Calculated properties

Calculations on Cl at the Σ17 (530)[001] symmetric tilt boundary in bcc Mo (most stable interstitial site, one solute atom per 0.87 nm²) with r2SCAN (remark: this method missed its lab check) yield an energy of the segregated solute minus that of the solute on a substitutional site in bulk Mo of -1.82 eV.